First-principles data

DFT-HSE06 gives BaBe₂N₂ (I4/mcm) a theoretical least direct gap of 2.39 eV.
r2SCAN+U gives Ga7Ti8VF48 (P-1) a shear modulus of 32 GPa and a Young's modulus of 70 GPa.
r2SCAN+rVV10 gives As₂₄Cd₁₁W (C222) a formation energy of -0.02 eV/atom.
r2SCAN+U+rVV10 predicts that CoMoO₆Te (P2₁2₁2) has a shear modulus of 36 GPa and a Young's modulus of 92 GPa.